Calculations on a vanadium-for-scandium substitution in NiAs-type ScTe (under +1% of biaxial strain in the (0001) plane, 1 in 18) with PET-OMat-S (machine-learned potential) yield a substitution energy of 2.05 eV.